| crystal | symmetry | theory | result |
|---|---|---|---|
| nickel indium aluminum oxide NiInAlO<sub>4</sub> | #74 | r²SCAN+U | mass per unit volume 5.81 g/cm3 |
| AlSiNSeF2 | Cc | r²SCAN+rVV10 | mass per unit volume 3.50 g/cm3; decomposition energy ΔE<sub>d</sub> (compound minus competing phases) 117 meV per atom; cohesive energy E<sub>c</sub> 5.18 eV atom⁻¹ |
| I-Cu<sub>2</sub>WS<sub>4</sub> | - | r²SCAN+rVV10 | mass per unit volume 4.96 g/cm3; cohesive energy E<sub>c</sub> 4.66 eV atom⁻¹ |
| cesium praseodymium nitride Cs<sub>3</sub>PrN<sub>2</sub> | #2 | DFT-r2SCAN | mass per unit volume 2.62 g/cm3; decomposition energy ΔE<sub>d</sub> (compound minus competing phases) 99 meV per atom; density of states at the Fermi level 0.50 per eV per atom |